Compound, Symmetry, System, Method, Result
Hf2CS MAX phase, P6_3/mmc, -, WC, density of states within about 0.2 eV of the Fermi level 0.183 states/eV per atom
PdSr3Ba2, Immm, (001) plane strained biaxially by -2.4%, MS0, "density of states within about 0.2 eV of the Fermi level 0.875 states/eV per atom; energy relative to the unstrained cell 6.396 meV/atom; mean in-plane stress, positive in tension -0.780 GPa"